DFT results

Crystal & Symmetry & System & Theory & Remark & Surface energy σ [J m-2] \\
\hline
RhTe2 & Pnnm & (100) surface, 10.8 Å film & PBE & doubtful: it includes the strain energy of another functional's geometry & 0.80 \\
ordered W0.6Mo0.4(010) surface & #69 & t_film = 8.9 Å & PBEsol & - & 3.41 \\
β-GaN(110) surface & - & t_film = 8.0 Å & PBEsol+D3(BJ) & doubtful: it includes the strain energy of another functional's geometry & 2.51 \\
MgZnO2 & P3m1 & (11-20) surface, 6.6 Å film & r2SCAN & - & 1.34 \\